First-principles data

| Crystal | System | Method | Remark | Result |
|---|---|---|---|---|
| oxygen vacancy with incorporated nitrogen near the interface of amorphous SiO₂ on amorphous InGaZnO₄, model 2 | z = 1.2 Å into amorphous InGaZnO₄, with z = 0 at interface 1 | HSE06 hybrid DFT | one site in one model; a metastable level; the glass itself may hold the carrier; this method missed its lab check | ε(+2/+1) − E_VBM, a-InGaZnO₄ 0.98 eV |
| O vacancy decorated with 2 H atoms near the amorphous Al₂O₃/amorphous InGaZnO₄ interface | z = 1.6 Å into amorphous InGaZnO₄, with z = 0 at interface 2 | HISS | one site in one model; a metastable level in HSE06; the glass itself may hold the carrier; the passivant doesn't stay bonded at the defect; the same calculation in HSE06 missed its lab check | ε(+1/0) − E_VBM, a-InGaZnO₄ 2.66 eV |